Cs2PdH6 [Fm-3m] was studied in PET-MAD-S 1.6 (machine-learned potential), where its shear modulus (Hill average) equals 3.59 GPa, its Young's modulus (Hill average) equals 9.76 GPa, its elastic constant C11 equals 17.64 GPa, its elastic constant C12 equals 8.52 GPa, its elastic constant C44 equals 3.06 GPa and its Poisson's ratio (Hill average) equals 0.359.

AuCuIn4 [P4/mmm] was studied in SevenNet-l3i5 (machine-learned potential), where its shear modulus (Hill average) equals 12.32 GPa, its Young's modulus (Hill average) equals 34.45 GPa, its elastic constant C11 equals 72.62 GPa, its elastic constant C12 equals 47.66 GPa, its elastic constant C13 equals 47.65 GPa and its elastic constant C33 equals 75.44 GPa.

Within MACE-MPA-0 (machine-learned potential), CN₄NbW₄ [P3m1] is found to have a shear modulus (Hill average) of 155.5 GPa, a Young's modulus (Hill average) of 414.6 GPa, an elastic constant C11 of 652.3 GPa, an elastic constant C12 of 339.7 GPa, an elastic constant C13 of 242.6 GPa and an elastic constant C33 of 768.9 GPa.

Al₈AsB₂P₂Sb₇ [Pm] was studied in MACE-MPA-0 (machine-learned potential), where its shear modulus (Hill average) equals 27.57 GPa, its Young's modulus (Hill average) equals 72.51 GPa, its highest zone-centre vibration of the computed cell equals 452.7 cm⁻¹, its energy of mixing from BAl4PSb4 and BAl4PAs4 in the R3m structure equals -6.507 meV/atom, its Poisson's ratio (Hill average) equals 0.315 and its Vickers hardness (empirical estimate) equals 4.163 GPa.

Within Stillinger-Weber (force field), HgZn4Te5 [R3m] is found to have a shear modulus (Hill average) of 18.72 GPa, a Young's modulus (Hill average) of 49.88 GPa, an elastic constant C11 of 78.79 GPa, an elastic constant C12 of 37.88 GPa, an elastic constant C13 of 34.42 GPa and an elastic constant C33 of 76.10 GPa.

Within SevenNet-0 (machine-learned potential), La2YO3 [P-3m1] is found to have a shear modulus (Hill average) of 46.31 GPa, a Young's modulus (Hill average) of 123.1 GPa, an elastic constant C11 of 171.1 GPa, an elastic constant C12 of 88.19 GPa, an elastic constant C13 of 94.94 GPa and an elastic constant C33 of 183.2 GPa.

Within MACE-MPA-0 (machine-learned potential), Ba₃Cu₂O₆ [I4/mmm] is found to have a shear modulus (Hill average) of 39.98 GPa, a Young's modulus (Hill average) of 103.9 GPa, an elastic constant C11 of 136.5 GPa, an elastic constant C12 of 70.11 GPa, an elastic constant C13 of 56.29 GPa and an elastic constant C33 of 140.2 GPa.

Ba3As2Sb [P-62m] was studied in GGA-PBEsol, where its shear modulus (Hill average) equals 15.39 GPa, its Young's modulus (Hill average) equals 40.21 GPa, its elastic constant C11 equals 55.37 GPa, its elastic constant C12 equals 30.27 GPa, its elastic constant C13 equals 23.41 GPa and its elastic constant C33 equals 49.06 GPa.